According to RPBE//rev-vdW-DF2, CH$_{2}$OH adsorbed on the Ru(0001) surface with 1.9 preadsorbed EtCp ligands per nm² (A = 1.59 nm²) (remark: the same calculation in rev-vdW-DF2 missed its lab check on clean surfaces) has a formation energy (against CH4(g), H2O(g) and H2(g)) of 2.06 eV.
According to optB88-vdW//rev-vdW-DF2, Al(CH3)3Cl adsorbed on Cu(111) (remark: the same calculation in rev-vdW-DF2 missed its lab check) has a formation energy (against Al(s), CH4(g), HCl(g) and H2(g)) of -0.06 eV.
At the rev-vdW-DF2 level, OH* on Si-terminated Mo$_{3}$Si(110) (remark: this method missed its lab check) shows a formation energy (against H2O(g) and H2(g)) of -0.79 eV.
According to HSE, an O vacancy in amorphous In-Zn oxide (In:Zn = 1:3) (mean over sites, Fermi level at the conduction band minimum, against ½O2) (remark: a learned potential made the glass; not checked against measurements) has a formation energy (charge +2) of 2.83 eV.
At the rev-vdW-DF2 level, the adsorbed Ta(HF)NF$_{3}$ species on the N-terminated (10-11) facet of ε-phase TaN (remark: this method missed its lab check; some starts fell apart, so it may be short-lived) shows a formation energy (against Ta(s), HF(g), NH3(g) and H2(g)) of -7.38 eV.
According to RPBE//rev-vdW-DF2, Mo(111) with adsorbed CH$_{2}$C(C)CH (remark: the same calculation in rev-vdW-DF2 missed its lab check) has a formation energy (against CH4(g) and H2(g)) of 4.53 eV.
According to r²SCAN, interstitial O near the interface of amorphous HfO2 on amorphous InGaZnO4 (1.4 Å into the amorphous InGaZnO4 from interface 1, bonded to 1 O at charge +2, bonded to 1 Ga + 3 Zn at charge -2, Fermi level at the VBM of amorphous InGaZnO4, against O2 molecules) (remark: one site in one model; not checked against measurements) has a formation energy (charge +1) of 0.50 eV.
At the HSE level, interstitial molecular N$_{2}$ in amorphous indium gallium oxide (In:Ga = 1:1) (void-adjacent site where it sits as molecular N$_{2}$ in charge state 0, one N bonded to In at 2.50 Å and the other to no metal, E$_{F}$ at the CBM, relative to N$_{2}$ gas) (remark: a learned potential made the glass; not checked against measurements; without dispersion; one site in one model) shows a formation energy (charge 0) of 1.58 eV.